[r²SCAN+rVV10] H2O/hydroxylated m-ZrO2(-111), bridging OH density 4.5 nm⁻², 0.75 intact molecules per nm² (remark: a bond of the surface opens): shortest interfacial O-Zr bond, adsorbate O to substrate Zr = 2.26 angstrom, shortest O-H···O hydrogen bond length, from the adsorbate's H to the acceptor = 1.48 angstrom, maximum adsorption-induced O–H bond length change = 0.080 angstrom